Computed values

Compound & Theory & Remark & 0 K thermochemical limit for the reaction [eV] \\
\hline
gas-phase dissociative ionization e⁻ + SiH(OEt) → Si(OEt)⁺ + H + 2 e⁻ & PBE0-D3(BJ)//ωB97X-D3(BJ) & not checked against measurements & 9.24 \\